{"compound": "Y₃CuS₆", "space_group": "#2", "method": "PBEsol", "V/N [Å³/atom]": 21}
{"compound": "BaSrAl₄Se₄Te₄", "space_group": "#21", "method": "PBEsol", "V/N [Å³/atom]": 30}